First-principles data

- hydroxylated (101) face of α-cristobalite SiO2 with 4.9 OH nm⁻² present as single silanols, band of the antisymmetric C-H stretch of CH2 bonded to C and Si (mixed with the antisymmetric C-H stretch of CH2 bonded to two C; one mode per cell) at the reacting site after the step O-H* + Si(nPr)(OMe)3 → O-Si(nPr)(OMe)2* + MeOH, slab model with a cell area of 1.6 nm²: rev-vdW-DF2 (remark: not checked against measurements; the product may have lower forms) infrared band strength per cell for out-of-plane polarisation 0.0 km/mol
- hydroxylated (-111) face of monoclinic-phase HfO2 with singly coordinated OH at 2.3 nm⁻² and bridging OH at 2.3 nm⁻², band of the O-H stretch of OH bonded to Hf (one mode per cell) at the reacting site before the step O-H* + WF6 → O-WF5* + HF, slab model with a cell area of 1.3 nm²: PBEsol (remark: not checked against measurements) infrared band strength per cell for out-of-plane polarisation 11 km/mol